Crystal & Space group & Case & Method & Adsorption energy of intact NH$_3$ (RPBE) [eV] \\
\hline
TiMnNi4Cu3Al5 & R3m & (11-20) surface & RPBE & -1.02 \\
ordered Ba$_{1.5}$Sr$_{0.5}$Ge(1 0 0) surface & P2$_1$/m & - & RPBE & -0.43 \\
Y5GaTe4 & C2/m & (31-2) surface & RPBE & -0.74 \\